Simulation summary

We ran GGA-PBEsol on a neutral vacancy on the sulfur sublattice in cubic Li$_{2}$S (supercell size: 48 atoms, chemical potential limit: S-rich) and found that its E$_{form}$ is 4.7 eV.
When PbSnSe2 (R-3m) is calculated with r²SCAN, the atomic volume is 28 Å³ per atom.
We ran AM05 on the ordered Hf$_{0.5}$Ti$_{0.5}$Si (100) surface (Pmn2$_{1}$, No. 31) (5.6 Å thick film) and found that its WF is 4.0 eV.
We ran GGA-PBEsol on the N$_{5}$Nb$_{2}$Ta$_{2}$Ti (100) surface (C2/m, No. 12) (10.4 Å thick film) and found that its electronic density of states near the Fermi level (within about 0.2 eV) is 0.430 states/eV per atom.
When the HgY (110) surface (Pm$\bar{3}$m, No. 221) (10.4 Å thick film) is calculated with optB88-vdW (remark: doubtful: it includes the strain energy of another functional's geometry), the γ$_{surf}$ is 1.1 J m-2.
When a sheet of Sb2S3 (C2/m) (1 layer) is calculated with PBE+D3(BJ), the electron affinity (EA) is 4.7 eV.
When the C40 Si$_{2}$W (0001) surface (8.8 Å thick film) is calculated with r²SCAN, the average nearest-neighbour interatomic distance is 2.485 Å, the film thickness measured between the outermost atomic centers is 6.737 Å and the minimum distance between any two atoms is 2.427 Å.
When the Pb$_{3}$SeTe$_{2}$ (10$\bar{1}$0) surface (P$\bar{3}$m1, No. 164) (3.9 Å thick film) is calculated with GGA-PBEsol, the E$_{vac}$ − E$_{VBM}$ is 4.1 eV.
When ordered Al$_{0.5}$Ga$_{0.5}$N (Pmn2$_{1}$, No. 31) is calculated with RPBE (remark: doubtful: it includes the strain energy of another functional's geometry), the formation energy is -0.8 eV/atom.
When AlCoFeNi (I4/mmm, No. 139) is calculated with revPBE, the electronic density of states near the Fermi level (within about 0.4 eV) is 0.707 states/eV per atom, the near-E$_{F}$ spin polarization is -40.53 % and the largest single-site spin moment (m$_{max}$) is 2.807 Bohr magnetons.
We ran WC on a neutral vacancy on the cadmium sublattice (site 2 of 3) in Be$_{3}$Cd$_{3}$S$_{5}$Se (P3m1, No. 156) (supercell size: 36 atoms) (remark: doubtful: the moment doesn't fit the electron count, so bands are partly filled on this k-mesh) and found that its computed largest gap near E$_{F}$ is 1.309 eV and its computed gap between the highest occupied and lowest unoccupied levels is 0.000 eV.
We ran HSE03 on In2GaAlO6 (P-6m2, No. 187) and found that its computed largest gap near E$_{F}$ is 3.003 eV and its computed gap between the highest occupied and lowest unoccupied levels is 3.003 eV.
We ran PET-OMat-S (machine-learned potential) on a neutral Se vacancy in rock-salt SrSe (Fm-3m) (32-atom cell, Se-rich) and found that its E$_{form}$ is 4.6 eV.
We ran GGA-PBE on a nitrogen dopant on a germanium site in zinc blende Si$_{0.5}$Ge$_{0.5}$ (sublattice concentration 1/16) and found that its a is 5.521 Å, its average of the 4 shortest interatomic distances from the doping site is 2.026 Å and its relative change in mean atomic volume is -4.051 %.
When the B$_{2}$FeNi (100) surface (Pmn2$_{1}$, No. 31) (6.1 Å thick film) is calculated with RPBE (remark: doubtful), the WF is 4.9 eV.
When AlIn$_{2}$NP$_{2}$ (Pm, No. 6) is calculated with r²SCAN (remark: doubtful: the gap is so narrow that the bands may be crossed or inverted), the computed band-gap energy is 0.1 eV.
When a neutral vacancy on the hafnium sublattice in C$_{3}$HfTa$_{2}$ (P$\bar{3}$m1, No. 164) (supercell size: 24 atoms) is calculated with TPSS, the electronic density of states near the Fermi level (within about 0.4 eV) is 0.253 states/eV per atom.
We ran GGA-PBE on a neutral Mo vacancy (site 1 of 2) in MoSiC2 (P3m1) (32-atom cell) (remark: doubtful: the cell isn't fully relaxed) and found that its electronic density of states near the Fermi level (within about 0.4 eV) is 0.445 states/eV per atom.
We ran GGA-PBE on the wurtzite CdTe (11$\bar{2}$0) surface (P6$_{3}$mc, No. 186) (7.0 Å thick film) and found that its E$_{vac}$ − E$_{VBM}$ is 5.5 eV. Experiment gives CdTe (F-43m) an ionisation energy of 5.72 eV.
When the ordered Rb$_{0.5}$Na$_{0.5}$F (110) surface (P4/mmm, No. 123) (7.9 Å thick film) is calculated with HSE06@PBE, the computed minimum direct band gap is 6.330 eV.
We ran GGA-PBE on the Hf$_{2}$NiRu (110) surface (Fm$\bar{3}$m, No. 225) (11.4 Å thick film) and found that its WF is 4.0 eV.
When Mg4SnPbP4 (I-42m) is calculated with GGA-PBE, the computed band-gap energy is 0.0 eV.
When the rock salt CTi (001) surface (4.3 Å thick film) is calculated with PET-OMAD-S (machine-learned potential), the γ$_{surf}$ is 2.0 J m-2. Measurements on CTi (Fm-3m) find a mean surface energy of 1.19 J/m² (polycrystal).
When a tantalum dopant on a vanadium site in rutile O$_{2}$V (P4$_{2}$/mnm, No. 136) (sublattice concentration 1/8) is calculated with GGA-PBEsol, the a is 4.568 Å, the cell parameter along the c axis is 2.858 Å, the average of the 6 shortest interatomic distances from the doping site is 1.979 Å and the relative change in mean atomic volume is 3.107 %.